First-principles data

SrAuBi3 intermetallic (space group Pmn21)
functional: r²SCAN+rVV10
interband imaginary permittivity ε″ at 3 eV: 13
interband imaginary permittivity ε″ at 5 eV: 6.1

La3Zn2Ga9 (space group Immm)
functional: r2SCAN
interband imaginary permittivity ε″ at 0.5 eV: 84
interband imaginary permittivity ε″ at 0.75 eV: 65
interband imaginary permittivity ε″ at 1 eV: 46
interband imaginary permittivity ε″ at 1.25 eV: 37
interband imaginary permittivity ε″ at 1.5 eV: 33
interband imaginary permittivity ε″ at 2 eV: 28

Cu4 Ge1 Si3 Sr2 (space group P-4m2)
functional: r2SCAN
interband imaginary permittivity ε″ at 3 eV: 9.5
interband imaginary permittivity ε″ at 5 eV: 8.0

Cu6Zn6Sn intermetallic (space group Immm)
functional: r2SCAN
interband imaginary permittivity ε″ at 3 eV: 10
interband imaginary permittivity ε″ at 5 eV: 4.9

Ba2AuGa3Al4 intermetallic (space group P-4m2)
functional: r2SCAN
interband imaginary permittivity ε″ at 3 eV: 18
interband imaginary permittivity ε″ at 5 eV: 5.4

zirconium rhodium germanide ZrRhGe (space group P-62m)
functional: r2SCAN
interband imaginary permittivity ε″ at 3 eV: 23
interband imaginary permittivity ε″ at 5 eV: 13

Ge1 Sn3 Te4 Y8 (space group R-3m)
functional: r²SCAN+rVV10
interband imaginary permittivity ε″ at 3 eV: 9.5
interband imaginary permittivity ε″ at 5 eV: 8.8

C2 Hf8 O1 (space group C2/m)
functional: r2SCAN
interband imaginary permittivity ε″ at 0.5 eV: 63
interband imaginary permittivity ε″ at 0.75 eV: 43
interband imaginary permittivity ε″ at 1 eV: 29
interband imaginary permittivity ε″ at 1.25 eV: 22
interband imaginary permittivity ε″ at 1.5 eV: 18
interband imaginary permittivity ε″ at 2 eV: 15

calcium platinum indium germanide Ca2Pt2InGe3 (space group Cm)
functional: r2SCAN
interband imaginary permittivity ε″ at 0.5 eV: 47
interband imaginary permittivity ε″ at 0.75 eV: 37
interband imaginary permittivity ε″ at 1 eV: 26
interband imaginary permittivity ε″ at 1.25 eV: 17
interband imaginary permittivity ε″ at 1.5 eV: 15
interband imaginary permittivity ε″ at 2 eV: 14

Mg5Pt4Ga intermetallic (space group P4/mmm)
functional: r2SCAN
interband imaginary permittivity ε″ at 0.5 eV: 88
interband imaginary permittivity ε″ at 0.75 eV: 58
interband imaginary permittivity ε″ at 1 eV: 34
interband imaginary permittivity ε″ at 1.25 eV: 28
interband imaginary permittivity ε″ at 1.5 eV: 27
interband imaginary permittivity ε″ at 2 eV: 14

YZrAl2 intermetallic (space group Pmmm)
functional: r2SCAN
interband imaginary permittivity ε″ at 3 eV: 15
interband imaginary permittivity ε″ at 5 eV: 7.9

Y4Ru3Ag intermetallic (space group P4/mmm)
functional: r2SCAN
interband imaginary permittivity ε″ at 3 eV: 9.3
interband imaginary permittivity ε″ at 5 eV: 9.0